Experiment gives AgCl (Fm-3m) a formation enthalpy of -127 kJ/mol (cubic, 298 K). With PET-OMAD-S (machine-learned potential), we obtain for chlorargyrite (AgCl) a formation energy of -0.42 eV/atom.